We ran r²SCAN on Rh substituting for Si in beta-Si3N4 (space group P63/m) (1 in 18) and found that its substitutional energy is 7.43 eV.